| crystal | symmetry | case | method | strain energy [meV/atom] | uniaxial stress (tension positive) [GPa] |
|---|---|---|---|---|---|
| monoclinic CoCuGeSi | Pm | uniaxially strained by -0.8% along [010] | MACE-MPA-0 (machine-learned potential) | 0.119 | -0.350 |